Calculated properties

PbSnTi6 (#38); DFT-PBEsol; V/N: 17.6 Å^3/atom
Bi2Ba9AsO3 (#164); MACE-MPA-0 (machine-learned potential); V/N: 33.9 Å^3/atom
Hf5ZrC4N2 (C2/m); SevenNet-l3i5 (machine-learned potential); V/N: 12.4 Å^3/atom
Ag10CuAu3 (Pm); EAM (force field); V/N: 16.7 Å^3/atom